First-principles data

crystal; symmetry; method; result
AcCe2Rb3S6; C2/m; r²SCAN+rVV10; size of the spin moment per cerium atom with spin-orbit interaction included 0.99 μ_B
PuCe3Ca2N6; C2/m; r²SCAN; "size of the spin moment per cerium atom with spin-orbit interaction included 0.42 μ_B; size of the spin moment per plutonium atom with spin-orbit interaction included 3.89 μ_B; total spin magnetic moment with spin-orbit coupling 5.82 μB per formula unit"
SnIn2MnO6; R3; r²SCAN+U; size of the spin moment per manganese atom with spin-orbit interaction included 4.20 μ_B
AmAgFr2Cl6; Fm-3m; r²SCAN+rVV10; size of the spin moment per americium atom with spin-orbit interaction included 5.55 μ_B